Computed values

## uncovered (110) face of tungsten, surface W atom (bonded to H and 10 W, and to N and Zr of the adsorbate; level with the adsorbate-free surface's top heavy atom) beside reacted Zr(NMe2)4 (split into C8H23N4Zr (on W) and H (on W)), adsorbed at a surface density of 0.88 × 10¹⁴ per cm²
PBEsol ΔSCF on r2SCAN+rVV10 geometries results
remark: its lab check passed, but had no case like this; other products may be lower
W 4f7/2 core-level binding energy (CLBE, Fermi-level reference, aligned to one measured peak): 31.30 eV
E_B(W 4f7/2) − E_B(substrate W 4f7/2): -0.09 eV